Computed values

[r2SCAN meta-GGA] m-ZrO2 (P21/c), coherent with the (101) plane of the polar phase at -2% biaxial strain, in its own most stable orientation (remark: not checked against measurements; the monoclinic phase is strongly distorted): calculated bandgap energy = 4.78 eV
[transition-state theory on r2SCAN+rVV10 (no better than guessing on published processes)] bare Mo(110) against ZrO2(-111) (monoclinic, hydroxylated, 4.5 bridging OH per nm²), initial uptake of MoO2Cl2 after the inhibitor butylphosphonic acid (100 Pa; a full layer wherever it stays), precursor gas at 10 Pa (remark: this method missed its lab check on sticking probabilities; first steps on ideal surfaces, not a film's selectivity; this approach missed its lab check on selectivity; uptake on ZrO2 is rough): orders of magnitude by which uptake on Mo(110) is faster than on ZrO2 at 250 °C = -17.1
[RPBE//rev-vdW-DF2] reaction MoF6* + B* → MoF5* + BF* on the Mo(110) surface (remark: an adsorbed state has a lower form, perhaps behind a barrier; further bonds break past the saddle): activation barrier with respect to the separately adsorbed reactants = 0.62 eV
[a mean-field microkinetic model on rev-vdW-DF2 (worse than guessing on published processes)] Rh(CH2CHCH2)(CO)2/NH3 thermal ALD process for Rh on Rh(211), doses: 10 Pa for 2 s then 100 Pa for 10 s, with 5 s purges (remark: this model missed its lab check; every site acts as a step edge in the model; the precursor already loosens a ligand as it lands; the model has no sink for the precursor's carbon, so any that stays limits growth; no sign that the precursor is stable; rests on which adsorbates are assumed to crowd each other; the precursor may go on decomposing, so the real window may end far lower; the film may be impure): maximum ALD window temperature in a 50–400 °C scan = 400 °C
[r2SCAN+rVV10] La,F-codoped t-ZrO2 (P42/nmc) with 3.12% La on the cation sublattice and 1.56% F on the anion sublattice, zero stress, one Zr31LaO63F special quasirandom structure (SQS): effective coordination number (ECN) of F = 2.9, mean interatomic distance from F to its bonded neighbors = 2.228 Å
[r2SCAN meta-GGA] an O vacancy near the interface of Al2O3 on Al0.25Ga0.75N(0001), 3.2 Å into the amorphous Al2O3 from interface 2, the N face, (000-1), of Al0.25Ga0.75N against Al2O3, at a site bonded to 3 Al (remark: one site in one model; the same calculation in HSE06 missed its lab check): defect transition level (+1/0) above EV of Al0.25Ga0.75N = 2.89 eV
[r2SCAN+rVV10] slab model of the monoclinic HfO2 (-111) surface (P21/c, free-standing, 5 cation layers), 1 HF adsorbed on each surface per 44 Å² cell (remark: not checked against measurements; sensitive to the arrangement of H): ECoN in cation layer 1 (numbered from the side with the higher vacuum level) = 6.2, ECoN in cation layer 2 (numbered from the side with the higher vacuum level) = 6.8, ECoN in cation layer 3 (numbered from the side with the higher vacuum level) = 6.7, ECoN in cation layer 4 (numbered from the side with the higher vacuum level) = 6.8, ECoN in cation layer 5 (numbered from the side with the higher vacuum level) = 6.2
[r2SCAN-D4//PBE0-D3(BJ)] gas-phase reaction GaMe3 + H2S → GaMe2(SH) + CH4 (remark: not checked against measurements; the barrier from the reactants' complex may be much higher): ΔH‡ (298 K), one step, relative to separated reactants = 23.0 kJ/mol
[optB88-vdW//rev-vdW-DF2] reaction Ru(acac)2(CO)* → Ru(acac)(CO)* + acac* on Ru(10-15), acac: acetylacetonate (remark: the same calculation in rev-vdW-DF2 missed its lab check; the barrier may be far too high, as the path may not begin at the reactant's lowest pose; no saddle, and the path may rise further): Ea along the proposed path (from the adsorbed reactant) = 0.37 eV
[HSE06 ΔSCF on r2SCAN geometries] HfZrO4 (space group Pc), Pt on Hf's site, polar orthorhombic phase, Hf and Zr in alternate (001) planes, charge 0, atom: Pt with 6 O at 2.00 to 2.11 Å, part of the defect (remark: such values missed their lab check, which had only other elements): ΔEB(Pt 4f) relative to Pt_Hf (q = -2) = 2.73 eV
[r2SCAN+rVV10//rev-vdW-DF2] Ru(CH3C(CH2)CH3)Cl(CO)3* dissociation to RuCl(CO)3* and CH3C(CH2)CH3* on Al-terminated RuAl(100) (remark: the same calculation in rev-vdW-DF2 missed its lab check; only an estimate, as no saddle converged): forward activation barrier from the adsorbed reactant = 0.35 eV
[B3LYP-D4/C-PCM] first intermediate in the aqueous cleavage of the Si-N bond of Si(OH)2-NH in the ring Si(OH)2NH(SiH2NH)2 (a cluster model of silicon nitride) by H3PO4, 3 further explicit waters, etchant at 1 mol/L, associative path; at this point: adduct: silicon–nitrogen separation along the bond to the leaving group = 1.735 Å
[DFT (PBEsol)] PtSi (space group Pnma), randomly placed interstitial O atoms, 12.0 per 100 lattice sites (remark: the perfect host distorts too; part may come from the host's own distortion; the lattice partly rebuilt itself on relaxing; a cell changed shape, which a film might not allow; not fully relaxed): root mean square deviation (RMSD) of atomic positions from the lattice sites = 0.64 Å, largest principal strain against the perfect crystal at equal volume (in any cell, uncertain by up to 2 points) = 6.5 %, mean coordination number (CN) of an interstitial with Si atoms = 2.1, mean coordination number (CN) of an interstitial with Pt atoms = 0.2
[r2SCAN+rVV10] tetragonal P42/nmc HfO2 with Sb substituting 18.8% of the cation sites and charge-compensating vacancies on 4.69% of the O sites, zero stress, one Hf26Sb6O61 special quasirandom structure (SQS) (remark: this method missed its lab check; the tetragonal cell is distorted, and is tetragonal only on average): ΔE vs. Pca2_1 = -15.1 meV per formula unit
[ωB97M-V//PBE0-D3(BJ)] the gas-phase reaction Sb(NMe2)3 → SbH(NMe2)2 + MeN=CH2 (remark: not checked against measurements): single-step enthalpy barrier at 298 K = 254.2 kJ/mol, one-step activation free energy at 298 K and 1 bar = 254 kJ/mol, one-step activation free energy at 500 K and 1 bar = 253 kJ/mol, one-step activation free energy at 700 K and 1 bar = 253 kJ/mol
[HSE06 on r2SCAN geometries] amorphous In-Zn-O with In:Zn = 2:1, In atom (bonded to 5 O at 2.12 to 2.21 Å), melt-quench model no. 2, without defects (remark: such values missed their lab check, which had only other elements; a learned potential made the glass): ¹¹⁵In quadrupolar coupling constant C_Q = 284 MHz